Simulation summary

Sn_In defect near the interface between amorphous HfO<sub>2</sub> and the amorphous In<sub>2</sub>O<sub>3</sub> beneath it, 3.0 Å into the amorphous In2O3 from interface 1; TASK (remark: one site in one model; a metastable level in HSE06; the glass itself may hold the carrier; includes a wider rearrangement of the stack; the same calculation in HSE06 missed its lab check); transition level above valence band of amorphous In2O3 (+2/+1): 0.13 eV